DFT results

## amorphous TiSi2O6, one CH4 molecule, at one cell's lowest site, centred 3.04 Å from the nearest atom of the undisturbed glass, closest contact H to O 2.56 Å, at rest
r²SCAN+rVV10 results
remark: a learned potential made the glass
harmonic wavenumber of the guest with the glass held still (highest mode): 3150 cm-1
harmonic wavenumber of the guest with the glass held still (2nd highest mode): 3140 cm-1
harmonic wavenumber of the guest with the glass held still (3rd highest mode): 3130 cm-1
harmonic wavenumber of the guest with the glass held still (4th highest mode): 3010 cm-1
harmonic wavenumber of the guest with the glass held still (5th highest mode): 1550 cm-1
harmonic wavenumber of the guest with the glass held still (6th highest mode): 1540 cm-1